DFT results

According to rev-vdW-DF2, WHfSSe3 [P3m1, trigonal] has a density of states within about 0.2 eV of the Fermi level of 0.225 states/eV per atom. According to WC, BaCd3O4 [Pm-3m] has a density of states within about 0.2 eV of the Fermi level of 0.147 states/eV per atom. At the MS2 level, HfNb2N3 [P-3m1, trigonal] shows a density of states within about 0.2 eV of the Fermi level of 0.416 states/eV per atom. At the WC level, NiCo5Pd2 [P3m1] shows a density of states within about 0.2 eV of the Fermi level of 0.937 states/eV per atom, a spin polarisation near the Fermi level of -56.68 % and a largest spin moment on one atom of 1.782 μB. According to AM05, MnP-type NiSi [Pnma] has a density of states within about 0.2 eV of the Fermi level of 0.241 states/eV per atom. According to GGA-PBE, Li3Au5 [P3m1, trigonal] has a density of states within about 0.2 eV of the Fermi level of 0.329 states/eV per atom. According to DFT-LDA, CuInSn [I4mm, tetragonal] (remark: doubtful) has a density of states within about 0.2 eV of the Fermi level of 0.488 states/eV per atom and a mean Fermi velocity of 9.638 10⁵ m/s. According to GGA-PBEsol, AgCo2Ni [Pmm2] (on the lattice of RhCo2Ni) has a density of states within about 0.2 eV of the Fermi level of 1.135 states/eV per atom, a mean Fermi velocity of 2.413 10⁵ m/s, a spin polarisation near the Fermi level of -70.50 % and a largest spin moment on one atom of 1.807 μB. At the r2SCAN meta-GGA level, CSi3 [P3m1, trigonal] (under biaxial strain of +1% in the (0001) plane, other dimensions fixed) shows a density of states within about 0.2 eV of the Fermi level of 0.138 states/eV per atom, an energy relative to the unstrained cell of 2.162 meV/atom and a mean in-plane stress, positive in tension of 2.430 GPa. According to vdW-DF-cx, WVS2Se2 [P3m1] (+2% biaxial strain in the (0001) plane) has a density of states within about 0.2 eV of the Fermi level of 0.277 states/eV per atom, a spin polarisation near the Fermi level of -55.06 % and a largest spin moment on one atom of 0.850 μB. At the RPBE level, Ta2AsP [Imm2, orthorhombic] (-0.5% axial strain in the [010] direction) shows a density of states within about 0.2 eV of the Fermi level of 0.136 states/eV per atom. According to GGA-PBEsol, In2BiBr [Imm2] (+0.75% biaxial strain in the (001) plane) has a density of states within about 0.2 eV of the Fermi level of 0.319 states/eV per atom, a mean Fermi velocity of 6.677 10⁵ m/s, an energy relative to the unstrained cell of 1.000 meV/atom and a mean in-plane stress, positive in tension of 0.561 GPa.